HSE06-D3(BJ)//r2SCAN+rVV10 predicts that the reaction In* + 3 HCl(g) + DME(g) → In vacancy holding 3 H + InCl3(DME)(g) (DME = 1,2-dimethoxyethane) at a top In atom (originally bonded to 5 O) on In2O3 (bixbyite), (111) surface, no adsorbates (1.78 nm^2 surface supercell) (remark: not checked against measurements; the last uptake includes an O atom's return to its site) has an energy change of the overall reaction per etched atom of -2.59 eV.
RPBE//r2SCAN+rVV10 predicts that the reaction Ga* + 3 F* + iPrOH(g) → Ga vacancy + GaF2(OiPr)(g) + HF(g) at a top Ga atom (originally bonded to 3 F and 2 O) on fluorinated β-Ga2O3(010) with 11.6×10¹⁴ F/cm² (1.37 nm^2 surface supercell) (remark: r2SCAN+rVV10 missed its lab check on which materials etch; the surface is metastable, as it has a lower form) has an energy change of the overall reaction per etched atom of 2.45 eV.
r2SCAN+rVV10 predicts that the reaction Ni* + 2 CH3COOH(g) → Ni vacancy holding 2 H + Ni(CH3COO)2(g) at a top Ni atom (originally bonded to 5 O) on unpassivated NiO(100) surface (1.38 nm^2 surface supercell) (remark: this method missed its lab check on which materials etch; a structure isn't fully relaxed; another spin state is close in energy) has an energy change of the overall reaction per etched atom of 0.85 eV.
rev-vdW-DF2//r2SCAN+rVV10 gives the reaction Hf* + 4 F* + 3 Al(CH3)3(g) → Hf vacancy + HfF(CH3)3(g) + 3 AlF(CH3)2(g) at a top Hf atom (originally bonded to 6 F) on HfF4(100) (1.52 nm² cell) (remark: r2SCAN+rVV10 missed its lab check on which materials etch) an energy change of the overall reaction per etched atom of 3.44 eV.
HSE06-D3(BJ)//r2SCAN+rVV10 gives the etch reaction MgCl2(s) + 2 CF3COOH(g) → Mg(CF3COO)2(g) + 2 HCl(g) of MgCl2 in its bulk form (R-3m) (remark: only r2SCAN+rVV10 has a lab check's verdict) an energy change of the overall reaction per etched atom of 2.36 eV.
ωB97M-V//r2SCAN+rVV10 gives the reaction Y* + 3 F* + 2 HNMe2(g) → Y vacancy + YF(NMe2)2(g) + 2 HF(g) at a top Y atom (originally bonded to 8 F) on YF3(010) slab (1.66 nm^2 surface supercell) (remark: r2SCAN+rVV10 missed its lab check on which materials etch) an energy change of the overall reaction per etched atom of 9.56 eV.
HSE06-D3(BJ)//r2SCAN+rVV10 predicts that the reaction Ga* + 3 F* + Sn(acac)2(g) → Ga vacancy + GaF2(acac)(g) + SnF(acac)(g) at a top Ga atom (originally bonded to 5 F) on GaF3(01-12) at its fivefold site (2.01 nm^2 surface supercell) (remark: r2SCAN+rVV10 missed its lab check on which materials etch) has an energy change of the overall reaction per etched atom of 2.93 eV.
HSE06-D3(BJ)//r2SCAN+rVV10 predicts that the etch reaction MgF2(s) + TMEDA(g) → MgF2(TMEDA)(g) (TMEDA = tetramethylethylenediamine) of MgF2 in its bulk form (P42/mnm) (remark: only r2SCAN+rVV10 has a lab check's verdict) has an energy change of the overall reaction per etched atom of 2.02 eV.